When RuO4 adsorbed on a full inhibitor layer of butylamine (bound by BuNH2 → C4H10N* + ½ H2; 2.5 per nm²), less one molecule per cell, on clean Ru(0001) surface (cell footprint 1.57 nm²) is calculated with r2SCAN+rVV10 (remark: a better pose may have been missed; the adsorbed precursor has a lower state, perhaps behind a barrier), the nearest-neighbour distance from the molecule's O to surface Ru is 1.92 angstrom, the precursor Ru height above the top non-hydrogen atom of the undisturbed layer is -2.0 angstrom and the Bader net charge of the adsorbate is -1.91 e.
We ran r2SCAN+rVV10 on acetic acid adsorbed on disordered RuO2 adlayer on Ru(0001) with surface OH coverage of 3.8 per nm² (model of native RuOx on Ru) (cell footprint 1.57 nm²) (remark: one patch of a glass that a learned potential made) and found that its nearest-neighbour distance from the molecule's O to surface Ru is 2.14 angstrom, its nearest-neighbour distance from the molecule's H to surface O is 1.61 angstrom, its maximum O-H bond elongation upon adsorption is 4 % and its Bader net charge of the adsorbate is 0.11 e.